Calculated properties

* Co(0001) with adsorbed CH3CH2O: rev-vdW-DF2 nearest-neighbour O_ads–Co_surf distance 1.98 Å, C–H bond length in the adsorbate 1.10 Å, adsorbate C–C bond length 1.51 Å, C–O bond length in the adsorbate 1.45 Å